Calculated properties

BLYP gives W$_2$V$_2$Se$_3$Te$_5$ in #156 (constrained to the W$_2$Mo$_2$Se$_3$Te$_5$ lattice) a density of states within about 0.4 eV of the Fermi level of 0.340 states/eV per atom, a spin polarisation near the Fermi level of -20.19 % and a largest spin moment on one atom of 1.014 μB.

GGA-PBEsol predicts that Pd$_2$Cd in #194 has a density of states within about 0.4 eV of the Fermi level of 0.662 states/eV per atom.

r²SCAN gives VMnAlC in #156 (P3m1 chemical order, 33% hetero-pairs) a density of states within about 0.4 eV of the Fermi level of 0.426 states/eV per atom, a spin polarisation near the Fermi level of -19.57 % and a largest spin moment on one atom of 2.589 μB.

r²SCAN gives MoRuPt₄Si₆ in Pm (+3.38% [010]/[001] shear strain) a density of states within about 0.4 eV of the Fermi level of 0.270 states/eV per atom.

r²SCAN predicts that Th$_3$Tl$_5$ in #63 (+1% biaxial strain parallel to (001), zero out-of-plane strain) has a density of states within about 0.4 eV of the Fermi level of 0.565 states/eV per atom, an energy relative to the unstrained cell of 2.951 meV/atom and a mean in-plane stress, positive in tension of 1.628 GPa.

rSCAN gives Tl2PbSe3 in C2/m a density of states within about 0.4 eV of the Fermi level of 0.403 states/eV per atom.

GGA-PBE gives V₃ReS₈ in Pmm2, orthorhombic a density of states within about 0.4 eV of the Fermi level of 0.311 states/eV per atom, a spin polarisation near the Fermi level of -16.97 % and a largest spin moment on one atom of 0.670 μB.

PW91 predicts that TaW$_5$N$_6$ in #187 has a density of states within about 0.4 eV of the Fermi level of 0.478 states/eV per atom.

GFN1-xTB (tight binding) gives TaSi$_3$C$_4$ in #156 (uniaxial strain ∥ [11-20]: -1.5%) a density of states within about 0.4 eV of the Fermi level of 0.270 states/eV per atom.

LAK predicts that Ni$_3$S$_4$ (trinickel tetrasulfide) in #227 has a density of states within about 0.4 eV of the Fermi level of 0.479 states/eV per atom.

GGA-PBEsol predicts that Ge$_2$SiC in #25 (P = 7.5 GPa) has a density of states within about 0.4 eV of the Fermi level of 0.143 states/eV per atom.

LDA predicts that Ta2WMoSe8 in Pmm2 (+3.6% biaxial strain in the (010) plane) (remark: doubtful) has a density of states within about 0.4 eV of the Fermi level of 0.462 states/eV per atom.

r²SCAN predicts that ZrOs2 in P63/mmc has a density of states within about 0.4 eV of the Fermi level of 0.854 states/eV per atom.

GGA-PBEsol predicts that Ge$_4$S$_4$SeTe$_3$ in #160 has a density of states within about 0.4 eV of the Fermi level of 0.322 states/eV per atom.

GGA-PBE predicts that Ti$_3$C$_2$Ge MAX phase (P = 4.5 GPa) has a density of states within about 0.4 eV of the Fermi level of 0.309 states/eV per atom.

LDA gives LiCo$_6$P$_4$ in #187 a density of states within about 0.4 eV of the Fermi level of 0.547 states/eV per atom.

PBE+D3(BJ) gives AlB5P6 in P-62m (remark: doubtful) a density of states within about 0.4 eV of the Fermi level of 0.061 states/eV per atom.

GGA-PBEsol predicts that Pt5Pd3Si8 in Pm (+1% uniaxial strain along [001]) has a density of states within about 0.4 eV of the Fermi level of 0.261 states/eV per atom, an energy relative to the unstrained cell of 0.857 meV/atom and a uniaxial stress, positive in tension of 1.710 GPa.

AM05 predicts that CoIn3 in P42/mnm (-0.75% biaxial strain in the (001) plane) has a density of states within about 0.4 eV of the Fermi level of 0.441 states/eV per atom.

r²SCAN predicts that Ti$_2$Ta$_3$Nb$_3$C$_4$ in #156 (uniaxial strain ∥ [0001]: -1%) has a density of states within about 0.4 eV of the Fermi level of 0.505 states/eV per atom, an energy relative to the unstrained cell of 1.718 meV/atom and a uniaxial stress, positive in tension of -4.158 GPa.

optB88-vdW predicts that Hf$_3$Ni$_2$Si$_3$ in #63 (under biaxial strain of +1.5% in the (001) plane) has a density of states within about 0.4 eV of the Fermi level of 0.464 states/eV per atom.

GGA-PBE predicts that Ba$_3$Nb$_2$SnO$_9$ in #123 (P = 4 GPa) has a density of states within about 0.4 eV of the Fermi level of 0.201 states/eV per atom.

GGA-PBE predicts that C14 ZrMn$_2$ has a density of states within about 0.4 eV of the Fermi level of 1.190 states/eV per atom, a spin polarisation near the Fermi level of 14.34 % and a largest spin moment on one atom of 1.409 μB.

GGA-PBEsol gives TaNb2Co3 in P4/mmm (spins alternating (100) planes) a density of states within about 0.4 eV of the Fermi level of 1.077 states/eV per atom, a largest spin moment on one atom of 0.116 μB and an energy relative to the ferromagnetic start of -101.6 meV per Co atom.